## antiparallel bilayer of WS2 on MoS2 midway between AbA BaB and AbA CbC stacking, ABC notation starting at the bottom, uppercase for anion sites, common lattice imposed by strain, perpendicular applied field D/ε0, negative downward, structure not re-relaxed under the field
r²SCAN+rVV10 results
remark: not checked against measurements
energy relative to AbA BaB stacking at -2 V/nm: 19.89 meV per unit cell
energy relative to AbA BaB stacking at -1 V/nm: 19.91 meV per unit cell
energy relative to AbA BaB stacking at -0.4 V/nm: 19.93 meV per unit cell
energy relative to AbA BaB stacking at 0 V/nm: 19.93 meV per unit cell
energy relative to AbA BaB stacking at 0.4 V/nm: 19.94 meV per unit cell
energy relative to AbA BaB stacking at 1 V/nm: 19.95 meV per unit cell